Relaxed structures from a DFT study of HfCp(NMe2)3 adsorbed on a free monolayer of WSe2

They can include metastable forms and reference structures, such as a clean host or a free molecule. Learned potentials proposed many of the starting structures, and made any amorphous part.

A slab (C11H23HfN3Se32W16), relaxed in r2SCAN+rVV10 with the first atom held:
86
Lattice="13.1999 0 0 -6.5999 11.4314 0 0 0 27" pbc="T T F"
Se 1.65 0.953 5
Se 4.951 0.956 5.004
Se 8.247 0.957 5.006
Se 11.546 0.955 5.002
Se -0.002 3.815 4.997
Se 3.3 3.815 4.997
Se 6.599 3.814 5.004
Se 9.897 3.814 5
Se -1.652 6.676 5.002
Se 1.648 6.677 5.001
Se 4.948 6.673 5.003
Se 8.25 6.674 5.002
Se -3.302 9.533 5.007
Se -0.003 9.533 5.007
Se 3.297 9.53 5.005
Se 6.599 9.532 5.004
W 0 1.909 6.661
W 3.298 1.911 6.663
W 6.598 1.91 6.67
W 9.898 1.911 6.668
W -1.653 4.768 6.663
W 1.65 4.769 6.66
W 4.947 4.767 6.667
W 8.251 4.769 6.666
W -3.302 7.626 6.669
W -0.003 7.626 6.668
W 3.298 7.625 6.67
W 6.599 7.625 6.666
W -4.952 10.485 6.672
W -1.653 10.485 6.672
W 1.648 10.484 6.672
W 4.948 10.482 6.667
Se 1.651 0.967 8.331
Se 4.944 0.961 8.337
Se 8.249 0.959 8.335
Se 11.55 0.956 8.329
Se 0 3.816 8.319
Se 3.291 3.812 8.327
Se 6.601 3.818 8.33
Se 9.901 3.817 8.332
Se -1.652 6.671 8.333
Se 1.646 6.67 8.332
Se 4.95 6.672 8.332
Se 8.248 6.673 8.333
Se -3.303 9.531 8.336
Se -0.003 9.531 8.336
Se 3.299 9.53 8.335
Se 6.596 9.528 8.332
H -5.035 10.612 10.627
H 4.936 3.522 10.724
H 3.531 5.49 10.743
H -0.607 2.238 10.878
H 0.31 4.729 11.191
H 0.231 0.148 11.261
H -2.75 11.017 11.385
C -5.441 11.079 11.537
C -0.387 2.716 11.822
C 4.607 3.293 11.75
C 3.261 5.24 11.782
H 4.645 2.206 11.863
N 3.278 3.814 12.008
C 0.092 4.033 11.987
H 2.279 5.668 11.984
N 2.113 0.558 12.129
H -5.688 10.251 12.222
C -3.234 11.278 12.34
H 5.355 3.729 12.432
H 3.993 5.755 12.425
Hf 1.949 2.49 12.833
H 4.065 0.44 12.932
H -3.404 10.335 12.883
C -0.52 2.133 13.107
H 12.347 1.127 13.316
C 0.263 4.267 13.371
H 0.635 5.175 13.823
C -0.122 3.094 14.066
N 2.919 2.229 14.611
H 4.025 4.009 14.615
H 1.939 0.406 14.969
H -0.099 2.953 15.136
C 3.755 3.195 15.29
C 2.565 1.135 15.491
H 4.684 2.732 15.655
H 3.46 0.606 15.852
H 3.252 3.633 16.168
H 2.014 1.479 16.381

A slab (C11H23HfN3Se32W16), relaxed in r2SCAN+rVV10 with the first atom held:
86
Lattice="13.1999 0 0 -6.5999 11.4314 0 0 0 27" pbc="T T F"
Se 1.65 0.953 5
Se 4.948 0.953 4.998
Se 8.251 0.953 4.996
Se 11.55 0.953 4.999
Se 0 3.812 4.996
Se 3.302 3.811 4.999
Se 6.6 3.813 4.997
Se 9.9 3.813 4.997
Se -1.649 6.67 4.995
Se 1.65 6.67 4.994
Se 4.952 6.67 4.995
Se 8.251 6.671 4.996
Se -3.3 9.53 4.999
Se 0.001 9.53 4.998
Se 3.303 9.53 4.997
Se 6.6 9.529 5
W 0.001 1.909 6.662
W 3.3 1.906 6.664
W 6.599 1.905 6.659
W 9.899 1.908 6.661
W -1.649 4.765 6.662
W 1.65 4.764 6.66
W 4.951 4.767 6.663
W 8.25 4.765 6.662
W -3.297 7.624 6.66
W 0 7.623 6.659
W 3.302 7.623 6.656
W 6.6 7.622 6.662
W -4.95 10.48 6.666
W -1.649 10.481 6.664
W 1.653 10.48 6.663
W 4.951 10.48 6.667
Se 1.649 0.954 8.33
Se 4.951 0.955 8.328
Se 8.248 0.955 8.326
Se 11.549 0.96 8.323
Se 0.001 3.814 8.327
Se 3.3 3.814 8.328
Se 6.6 3.808 8.324
Se 9.9 3.813 8.328
Se -1.648 6.671 8.326
Se 1.649 6.671 8.317
Se 4.948 6.676 8.327
Se 8.254 6.673 8.322
Se -3.299 9.527 8.329
Se 0.003 9.527 8.328
Se 3.302 9.522 8.329
Se 6.601 9.523 8.332
H 6.792 5.718 10.632
H 5.608 11.016 10.817
H 3.213 11.212 10.75
H 3.134 5.838 10.896
H 1.77 8.13 11.074
H 5.235 5.239 11.309
H 7.933 7.742 11.47
C 6.205 5.667 11.561
C 2.86 6.34 11.812
C 5.523 10.63 11.844
C 3.163 10.799 11.771
C 2.134 7.546 11.906
H 2.207 10.286 11.874
N 4.273 9.917 12.04
H 6.387 9.984 12.015
H 6.731 4.958 12.22
N 6.082 6.968 12.177
C 7.416 7.502 12.413
H 12.21 0.061 12.524
H 9.762 0.232 12.454
H 8.041 6.769 12.946
Hf 4.456 8.044 12.852
H 7.38 8.404 13.027
C 3.169 5.909 13.126
C 1.993 7.867 13.277
H 3.728 5.023 13.389
H 1.501 8.74 13.68
C 2.628 6.85 14.033
N 5.225 8.617 14.656
H 4.498 10.582 14.672
H 6.053 6.719 15.006
H 2.696 6.81 15.109
C 4.951 9.856 15.35
C 5.844 7.651 15.538
H 5.874 10.297 15.757
H 6.798 8.028 15.937
H 4.266 9.711 16.201
H 5.207 7.41 16.405
